With r2SCAN on r2SCAN+rVV10 geometries, we obtain for a C atom (in C6H16MoN3; bonded to 3 H and N; one of 2 alike) of the adsorbed product of the step O-Mo(NtBu)2(NMe2)* → O-Mo(NtBu)(NMe2)(NH)* + Me2C=CH2 (earlier: Mo(NtBu)2(NMe2)2 binds at O-H and loses NMe2 as HNMe2) on α-cristobalite SiO2(101) surface with 4.9 single silanol groups per nm² (at a coverage of 0.61/nm²) (remark: the product may have lower forms) a ground-state Bader charge of C of 0.32 e, a QTAIM charge of C in the presence of the core hole, including the hole's charge of -0.77 e, a change in adsorbate Bader electron population from the ground state to the core-hole state (overestimates electron transfer) of 0.10 and an initial-state ΔBE(C 1s) range across like atoms (max − min) of 0.10 eV.